Simulation summary

| compound | symmetry | case | theory | remark | result | experimental value |
|---|---|---|---|---|---|---|
| SrMnSi | P4/nmm | - | r²SCAN | - | mean density of states in a window of roughly ±0.4 eV centred on E$_{F}$ 0.628 states/eV per atom; electron spin polarization in an energy window around E$_{F}$ -17.25 %; elastic constant C$_{11}$ 6.84 GPa; elastic constant C$_{12}$ -67.54 GPa; elastic constant C$_{13}$ 20.13 GPa; elastic constant C$_{33}$ 39.25 GPa | - |
| Gd$_{2}$Ti$_{2}$O$_{7}$ pyrochlore | - | vanadium incorporated on the Ti sublattice, 1 out of 8 | HSE06 | doubtful | calculated maximum gap around the Fermi energy 2.952 eV | undoped Gd2Ti2O7 (cubic pyrochlore, Fd-3m): band gap 3.5 eV |
| Sn$_{3}$Si$_{3}$N$_{8}$ | P$\bar{6}$ | - | r²SCAN | - | a-axis lattice constant 8.216 angstrom; c lattice constant 3.145 angstrom | - |
| Ba2Rh2Zn | R-3m | (11-20) surface, 4.4 Å film | LDA | doubtful: it includes the strain energy of another functional's geometry | E$_{surf}$ 0.9 J m-2 | - |
| Ru$_{5}$PtAg$_{4}$Cu$_{4}$ | P$\bar{1}$ | - | r²SCAN | - | bulk modulus 172 GPa | - |
| La$_{3}$Cu | Imm2 | (100) surface, film thickness 9.0 Å | BEEF-vdW | - | work function Φ 3.1 eV | - |
| Be$_{2}$SnSiAs$_{4}$ | I$\bar{4}$ | Mg incorporated on the Be sublattice (site 2 of 2), 1 out of 10 | PBEsol+D3(BJ) | doubtful: it includes the strain energy of another functional's geometry | substitution energy E$_{sub}$ -0.2 eV | - |
| BaFeN$_{3}$ | C2/m | - | PBEsol | - | wavenumber of the lowest-lying optical phonon at the Brillouin zone centre (negative if imaginary) 68.95 cm-1 | - |
| CaPdSeO$_{6}$ | P312 | - | r²SCAN | - | ΔE$_{f}$ -1.3 eV per atom | - |
| MgScNi4 | F-43m | neutral Mg-on-Ni antisite, 24-atom cell | SCAN+rVV10 | - | mean density of states in a window of roughly ±0.4 eV centred on E$_{F}$ 0.713 states/eV per atom | - |
| NaP | - | (001)-oriented slab, t ≈ 10 Å, outermost Na atoms replaced with K | HSE06 | - | calculated direct gap E$_{g}$,dir 1.111 eV | - |
| SnGe$_{9}$Si$_{6}$ | R3m | - | GFN1-xTB (tight binding) | - | calculated electronic gap between occupied and empty levels 0.044 eV | - |
| Cs$_{2}$NiCl$_{5}$ | I4mm | neutral missing Cl atom (site 2 of 2), 32-atom supercell, referenced to the pure elements | r²SCAN | - | defect formation enthalpy ΔH$_{f}$ 0.7 eV | - |
| ScBiGa$_{4}$Al$_{2}$N$_{8}$ | Pm | - | PBEsol | - | hole effective mass (harmonic mean over directions) 0.838 m_0; median ħω of optical transitions 5.598 eV; mixing enthalpy with respect to Ama2 BiGa$_{2}$AlN$_{4}$ and Ama2 ScGa$_{2}$AlN$_{4}$ 12.30 meV per atom | - |
| In$_{7}$Te$_{10}$ | R32 | Mo incorporated on the In sublattice (site 1 of 3), 1 out of 14 | r²SCAN | doubtful: a missing or small moment may come from starting with too little spin, or none | total magnetization of the cell 1 μ_B; largest single-site spin moment (m$_{max}$) 0.931 μ_B | - |
| MgZn$_{6}$O$_{7}$ | R3 | neutral missing O atom (site 2 of 3), 28-atom supercell | r²SCAN | - | mean radial shift ⟨Δr⟩ of the defect's first neighbours (negative if inward) -0.159 angstrom; maximum host-atom displacement Δr$_{max}$ 0.250 angstrom | - |